Relaxed structures from a DFT study of these cases:
- interstitial Cl in Ti5Si3 (P63/mcm)
- a neutral Si vacancy in Ti5Si3 (P63/mcm)
- Cl trapped at a vacancy of Si in Ti5Si3 (P63/mcm)
- a neutral Ti vacancy in Ti5Si3 (P63/mcm); the lowest of the inequivalent Ti sites
- Cl trapped at a vacancy of Ti in Ti5Si3 (P63/mcm); the lowest of the inequivalent Ti sites
- Cl migration by the interstitial mechanism in Ti5Si3 (P63/mcm)

They can include metastable forms, forms that only their symmetry keeps from distorting, and reference structures, such as a clean host or a free molecule. Many lattices were held, and may come from another functional. Learned potentials proposed many of the starting structures, and made any amorphous part.

A supercell (1 Cl, 54 Si and 90 Ti atoms), relaxed in r2SCAN:
145
Lattice="11.1739 -6.4512 0 0 -12.9025 0 0 0 -15.3383" pbc="T T T"
Ti 10.243 -17.74 -14.053
Si 8.911 -15.435 -14.078
Ti 6.531 -14.493 -14.058
Ti 1.865 -12.903 -14.053
Si 4.527 -12.902 -14.078
Ti 9.287 -12.903 -14.058
Ti 6.531 -11.312 -14.057
Si 1.444 -10.401 -14.068
Si 8.909 -10.372 -14.078
Ti 10.242 -8.067 -14.054
Si 8.286 -6.451 -14.068
Si 1.445 -2.503 -14.068
Si 5.211 -9.027 -14.013
Ti 2.743 -8.154 -13.975
Si 0.753 -6.451 -14.011
Ti 5.69 -6.452 -13.973
Ti 2.743 -4.75 -13.974
Si 5.211 -3.878 -14.01
Ti 7.47 -17.212 -12.776
Ti 11.171 -15.074 -12.776
Ti 3.708 -15.038 -12.776
Ti 3.708 -10.765 -12.776
Ti 11.17 -10.731 -12.776
Ti 7.47 -8.594 -12.776
Si 9.716 -16.828 -11.486
Si 5.989 -15.433 -11.525
Ti 8.382 -14.518 -11.507
Si 2.915 -12.902 -11.487
Ti 5.582 -12.903 -11.508
Si 10.371 -12.903 -11.524
Ti 0.926 -11.298 -11.493
Ti 8.383 -11.286 -11.508
Si 5.988 -10.371 -11.523
Si 2.262 -8.985 -11.472
Si 9.717 -8.976 -11.486
Ti 4.655 -8.063 -11.49
Ti 1.862 -6.451 -11.491
Si 6.652 -6.452 -11.47
Ti 9.322 -6.451 -11.494
Ti 4.656 -4.838 -11.49
Si 2.261 -3.915 -11.472
Ti 0.925 -1.602 -11.495
Ti 7.447 -17.196 -10.22
Ti 3.732 -15.051 -10.221
Ti 11.169 -15.047 -10.22
Ti 3.732 -10.754 -10.22
Ti 11.169 -10.758 -10.221
Ti 7.448 -8.609 -10.22
Ti 6.519 -14.514 -8.951
Ti 9.311 -12.903 -8.952
Ti 6.52 -11.292 -8.951
Ti 10.243 -17.741 -8.941
Si 8.909 -15.43 -8.948
Ti 1.864 -12.903 -8.942
Si 4.533 -12.902 -8.949
Si 1.46 -10.374 -8.946
Si 8.908 -10.377 -8.948
Si 5.186 -8.981 -8.939
Ti 2.794 -8.063 -8.945
Ti 10.242 -8.065 -8.941
Si 0.805 -6.451 -8.939
Ti 5.586 -6.452 -8.943
Si 8.255 -6.451 -8.947
Ti 2.795 -4.84 -8.945
Si 5.184 -3.923 -8.939
Si 1.461 -2.53 -8.947
Ti 7.451 -17.203 -7.67
Ti 3.725 -15.05 -7.67
Ti 11.172 -15.054 -7.67
Ti 3.725 -10.755 -7.67
Ti 11.172 -10.751 -7.67
Ti 7.452 -8.603 -7.67
Si 9.715 -16.826 -6.391
Si 5.99 -15.431 -6.394
Ti 8.381 -14.516 -6.398
Si 2.917 -12.903 -6.391
Ti 5.585 -12.902 -6.398
Si 10.369 -12.903 -6.394
Ti 0.931 -11.29 -6.388
Ti 8.381 -11.288 -6.398
Si 5.989 -10.373 -6.393
Si 2.265 -8.98 -6.401
Si 9.716 -8.978 -6.391
Ti 4.655 -8.062 -6.395
Ti 1.863 -6.451 -6.395
Si 6.645 -6.452 -6.401
Ti 9.313 -6.451 -6.389
Ti 4.655 -4.839 -6.396
Si 2.264 -3.921 -6.401
Ti 0.93 -1.611 -6.388
Ti 3.717 -10.754 -5.119
Ti 0.003 -8.609 -5.119
Ti 7.455 -8.597 -5.119
Ti 0.002 -4.294 -5.119
Ti 7.454 -4.306 -5.119
Ti 3.718 -2.148 -5.119
Si 8.908 -15.428 -3.853
Si 4.535 -12.902 -3.853
Si 8.907 -10.379 -3.853
Si 5.189 -8.987 -3.868
Si 0.799 -6.451 -3.868
Si 5.187 -3.916 -3.868
Ti 10.241 -17.738 -3.832
Ti 6.524 -14.507 -3.846
Ti 1.867 -12.902 -3.832
Ti 9.302 -12.903 -3.847
Ti 6.525 -11.301 -3.845
Si 1.461 -10.372 -3.816
Ti 2.795 -8.064 -3.848
Ti 10.24 -8.069 -3.832
Ti 5.587 -6.451 -3.848
Si 8.252 -6.451 -3.816
Ti 2.794 -4.84 -3.847
Si 1.462 -2.531 -3.817
Ti 7.452 -17.182 -2.564
Ti 3.741 -15.039 -2.563
Ti 11.154 -15.045 -2.564
Ti 3.742 -10.766 -2.564
Ti 11.155 -10.76 -2.564
Ti 7.454 -8.624 -2.564
Ti 4.707 -8.152 -1.363
Ti 1.759 -6.45 -1.364
Ti 4.707 -4.751 -1.364
Si 9.712 -16.822 -1.262
Si 6.006 -15.405 -1.273
Ti 8.381 -14.516 -1.287
Si 2.922 -12.903 -1.262
Ti 5.584 -12.902 -1.286
Si 10.337 -12.903 -1.272
Ti 0.919 -11.311 -1.282
Ti 8.382 -11.287 -1.286
Si 6.004 -10.4 -1.272
Si 2.239 -9.025 -1.328
Si 9.713 -8.982 -1.262
Si 6.698 -6.451 -1.331
Ti 9.337 -6.451 -1.282
Si 2.238 -3.877 -1.325
Ti 0.918 -1.591 -1.282
Ti 3.724 -10.73 0
Ti 0.018 -8.592 -0.001
Ti 7.431 -8.59 -0.001
Cl 3.725 -6.451 0
Ti 0.018 -4.312 0
Ti 7.43 -4.312 -0.001
Ti 3.726 -2.172 0

A supercell (1 Cl, 53 Si and 90 Ti atoms), relaxed in r2SCAN:
144
Lattice="11.1739 -6.4512 0 0 -12.9025 0 0 0 -15.3383" pbc="T T T"
Ti 10.243 -17.74 -14.064
Si 8.909 -15.43 -14.059
Ti 6.513 -14.519 -14.066
Ti 1.869 -12.895 -14.07
Si 4.53 -12.907 -14.076
Ti 9.317 -12.9 -14.066
Ti 6.522 -11.296 -14.064
Si 1.459 -10.372 -14.06
Si 8.914 -10.376 -14.076
Si 5.186 -8.982 -14.061
Ti 2.795 -8.068 -14.068
Ti 10.233 -8.065 -14.07
Si 0.808 -6.455 -14.074
Ti 5.59 -6.454 -14.068
Si 8.254 -6.449 -14.06
Si 5.186 -3.927 -14.074
Ti 2.79 -4.831 -13.988
Si 1.443 -2.499 -13.978
Ti 3.735 -15.054 -12.791
Ti 3.726 -10.756 -12.785
Ti 11.17 -10.761 -12.791
Ti 0 -8.598 -12.784
Ti 7.452 -8.604 -12.785
Ti 7.446 -4.299 -12.784
Si 9.714 -16.824 -11.507
Si 5.992 -15.429 -11.501
Ti 8.38 -14.514 -11.505
Si 2.92 -12.901 -11.504
Ti 5.584 -12.903 -11.511
Si 10.366 -12.903 -11.501
Ti 0.933 -11.286 -11.505
Ti 8.383 -11.288 -11.511
Si 5.991 -10.376 -11.507
Si 2.267 -8.976 -11.507
Si 9.713 -8.979 -11.504
Ti 4.657 -8.066 -11.505
Si 6.641 -6.451 -11.507
Ti 9.308 -6.45 -11.505
Ti 1.862 -6.444 -11.513
Ti 4.651 -4.834 -11.513
Si 2.258 -3.911 -11.498
Ti 0.926 -1.603 -11.486
Ti 3.725 -15.049 -10.226
Ti 3.725 -10.751 -10.228
Ti 11.171 -10.751 -10.226
Ti 0.001 -8.602 -10.226
Ti 7.448 -8.601 -10.228
Ti 7.45 -4.301 -10.226
Ti 10.243 -17.741 -8.946
Si 8.909 -15.431 -8.948
Ti 6.517 -14.516 -8.946
Ti 1.865 -12.901 -8.946
Si 4.532 -12.9 -8.948
Ti 9.314 -12.901 -8.946
Ti 6.518 -11.289 -8.946
Si 1.46 -10.374 -8.948
Si 8.907 -10.374 -8.948
Si 5.184 -8.979 -8.948
Ti 2.793 -8.063 -8.946
Ti 10.241 -8.065 -8.946
Si 8.255 -6.451 -8.948
Si 0.805 -6.45 -8.948
Ti 5.587 -6.45 -8.946
Ti 2.794 -4.838 -8.946
Si 5.184 -3.922 -8.948
Si 1.459 -2.527 -8.947
Ti 3.726 -15.049 -7.67
Ti 3.725 -10.751 -7.668
Ti 11.171 -10.751 -7.67
Ti 0.001 -8.602 -7.669
Ti 7.449 -8.601 -7.668
Ti 7.45 -4.301 -7.669
Si 9.714 -16.824 -6.389
Si 5.992 -15.429 -6.394
Ti 8.38 -14.514 -6.392
Si 2.92 -12.901 -6.39
Ti 5.584 -12.903 -6.387
Si 10.367 -12.903 -6.394
Ti 0.933 -11.285 -6.392
Ti 8.383 -11.287 -6.387
Si 5.991 -10.376 -6.388
Si 2.267 -8.976 -6.388
Si 9.713 -8.979 -6.39
Ti 4.657 -8.066 -6.392
Si 6.641 -6.451 -6.388
Ti 9.307 -6.45 -6.392
Ti 1.862 -6.444 -6.385
Ti 4.651 -4.834 -6.385
Si 2.258 -3.911 -6.396
Ti 0.926 -1.603 -6.407
Ti 3.735 -15.054 -5.103
Ti 3.726 -10.755 -5.11
Ti 11.17 -10.761 -5.103
Ti 0 -8.598 -5.111
Ti 7.452 -8.604 -5.11
Ti 7.446 -4.299 -5.111
Ti 2.789 -4.83 -3.902
Si 1.443 -2.498 -3.916
Ti 10.243 -17.741 -3.833
Si 8.909 -15.429 -3.836
Ti 6.513 -14.519 -3.83
Ti 1.869 -12.894 -3.823
Si 4.53 -12.907 -3.819
Ti 9.317 -12.9 -3.83
Ti 6.522 -11.296 -3.832
Si 1.459 -10.372 -3.835
Si 8.913 -10.376 -3.819
Si 5.186 -8.982 -3.834
Ti 2.795 -8.068 -3.827
Ti 10.233 -8.065 -3.823
Si 0.809 -6.455 -3.822
Ti 5.59 -6.454 -3.827
Si 8.254 -6.449 -3.835
Si 5.186 -3.927 -3.821
Ti 3.725 -10.751 -2.557
Ti 0.002 -8.603 -2.555
Ti 7.449 -8.601 -2.557
Ti 0.032 -4.286 -2.558
Ti 7.451 -4.303 -2.555
Ti 3.698 -2.171 -2.558
Si 9.716 -16.828 -1.279
Si 5.978 -15.435 -1.278
Ti 8.381 -14.515 -1.277
Si 2.932 -12.904 -1.278
Ti 5.587 -12.909 -1.277
Si 10.379 -12.894 -1.279
Ti 0.935 -11.294 -1.277
Ti 8.386 -11.292 -1.277
Si 5.991 -10.376 -1.279
Si 2.266 -8.99 -1.278
Si 9.71 -8.99 -1.278
Ti 4.658 -8.067 -1.277
Ti 1.846 -6.493 -1.277
Si 6.653 -6.457 -1.279
Ti 9.315 -6.456 -1.277
Ti 4.701 -4.845 -1.277
Cl 2.327 -4.03 -1.281
Ti 0.9 -1.558 -1.277
Ti 3.725 -10.751 0
Ti 0.001 -8.604 -0.002
Ti 7.448 -8.601 0
Ti 0.032 -4.287 0.001
Ti 7.451 -4.303 -0.002
Ti 3.696 -2.171 0.001

A supercell (1 Cl, 54 Si and 89 Ti atoms), relaxed in r2SCAN:
144
Lattice="11.1739 -6.4512 0 0 -12.9025 0 0 0 -15.3383" pbc="T T T"
Ti 3.715 -10.746 -15.334
Ti 0.013 -8.585 -15.334
Ti 7.449 -8.59 -15.334
Ti 0.053 -4.26 -15.328
Ti 7.428 -4.304 -15.334
Ti 3.663 -2.175 -15.328
Si 8.907 -15.426 -14.082
Ti 6.515 -14.512 -14.061
Si 4.523 -12.902 -14.084
Ti 9.311 -12.898 -14.061
Ti 6.516 -11.286 -14.067
Si 8.912 -10.367 -14.084
Si 5.183 -8.977 -14.053
Ti 2.798 -8.051 -14.056
Si 0.81 -6.44 -14.062
Ti 5.574 -6.448 -14.056
Ti 2.789 -4.83 -14.083
Si 5.172 -3.921 -14.062
Ti 10.238 -17.732 -14.043
Ti 1.845 -12.889 -14.015
Si 1.46 -10.357 -14.022
Ti 10.24 -8.042 -14.015
Si 8.24 -6.443 -14.022
Si 1.46 -2.528 -13.935
Ti 7.442 -17.189 -12.778
Ti 3.748 -15.037 -12.773
Ti 11.165 -15.039 -12.778
Ti 3.728 -10.756 -12.779
Ti 11.149 -10.765 -12.773
Ti 7.451 -8.606 -12.779
Si 9.712 -16.821 -11.493
Si 5.993 -15.426 -11.495
Ti 8.379 -14.512 -11.511
Si 2.919 -12.901 -11.492
Ti 5.592 -12.901 -11.509
Si 10.363 -12.903 -11.495
Ti 0.929 -11.286 -11.497
Ti 8.377 -11.293 -11.508
Si 5.989 -10.373 -11.504
Si 2.265 -8.977 -11.508
Si 9.713 -8.979 -11.492
Ti 4.655 -8.063 -11.504
Ti 1.863 -6.444 -11.5
Si 6.642 -6.45 -11.508
Ti 9.31 -6.447 -11.497
Ti 4.649 -4.835 -11.5
Si 2.253 -3.903 -11.534
Ti 0.926 -1.604 -11.459
Ti 3.727 -10.75 -10.226
Ti 0.004 -8.601 -10.226
Ti 7.447 -8.602 -10.226
Ti 0.003 -4.304 -10.224
Ti 7.448 -4.304 -10.226
Ti 3.727 -2.154 -10.224
Si 8.913 -15.437 -8.954
Ti 6.523 -14.518 -8.951
Ti 9.312 -12.908 -8.951
Ti 6.518 -11.29 -8.951
Si 1.462 -10.376 -8.951
Si 8.255 -6.454 -8.951
Si 1.462 -2.532 -8.96
Ti 10.247 -17.748 -8.941
Ti 1.866 -12.905 -8.949
Si 4.533 -12.903 -8.95
Si 8.908 -10.378 -8.95
Si 5.184 -8.979 -8.95
Ti 2.795 -8.066 -8.943
Ti 10.243 -8.069 -8.949
Si 0.809 -6.455 -8.948
Ti 5.588 -6.453 -8.943
Ti 2.798 -4.846 -8.946
Si 5.186 -3.928 -8.948
Ti 3.728 -10.747 -7.675
Ti 0.005 -8.61 -7.671
Ti 7.444 -8.602 -7.675
Ti 0.011 -4.308 -7.682
Ti 7.454 -4.309 -7.671
Ti 3.725 -2.163 -7.682
Ti 0.931 -1.612 -6.453
Si 9.717 -16.83 -6.391
Si 6.001 -15.433 -6.417
Ti 8.383 -14.519 -6.397
Si 2.932 -12.907 -6.428
Ti 5.606 -12.905 -6.402
Si 10.365 -12.913 -6.417
Ti 0.938 -11.295 -6.394
Ti 8.373 -11.307 -6.402
Si 5.992 -10.379 -6.402
Si 2.266 -8.984 -6.376
Si 9.712 -8.993 -6.428
Ti 4.659 -8.07 -6.387
Ti 1.863 -6.45 -6.397
Si 6.647 -6.454 -6.376
Ti 9.313 -6.46 -6.394
Ti 4.655 -4.839 -6.397
Si 2.257 -3.91 -6.349
Ti 7.444 -17.192 -5.114
Ti 3.768 -15.043 -5.133
Ti 11.167 -15.042 -5.114
Ti 3.74 -10.763 -5.117
Ti 11.143 -10.784 -5.133
Ti 7.451 -8.62 -5.117
Si 1.493 -2.585 -4.006
Ti 10.222 -17.705 -3.863
Ti 1.94 -12.906 -3.941
Si 1.484 -10.338 -3.864
Ti 10.207 -8.133 -3.941
Si 8.211 -6.454 -3.864
Si 8.906 -15.425 -3.827
Ti 6.524 -14.52 -3.848
Si 4.559 -12.906 -3.832
Ti 9.312 -12.91 -3.848
Ti 6.52 -11.292 -3.839
Si 8.898 -10.401 -3.832
Si 5.189 -8.988 -3.814
Ti 2.805 -8.051 -3.839
Si 0.808 -6.451 -3.817
Ti 5.57 -6.455 -3.838
Ti 2.806 -4.86 -3.824
Si 5.183 -3.925 -3.817
Ti 3.709 -10.779 -2.553
Ti 0.001 -8.619 -2.551
Ti 7.48 -8.602 -2.552
Ti 0.03 -4.258 -2.58
Ti 7.464 -4.31 -2.551
Ti 3.673 -2.155 -2.58
Cl 0.055 -0.095 -2.466
Si 5.964 -15.431 -1.29
Ti 8.36 -14.48 -1.275
Ti 5.61 -12.897 -1.276
Si 10.381 -12.881 -1.29
Ti 8.364 -11.307 -1.275
Si 5.986 -10.368 -1.287
Si 2.282 -8.963 -1.288
Ti 4.655 -8.063 -1.271
Ti 1.872 -6.46 -1.275
Si 6.622 -6.457 -1.288
Ti 4.659 -4.851 -1.275
Si 2.297 -3.979 -1.302
Si 9.683 -16.772 -1.23
Si 2.956 -12.933 -1.234
Ti 0.974 -11.198 -1.183
Si 9.722 -9.026 -1.234
Ti 9.211 -6.442 -1.183
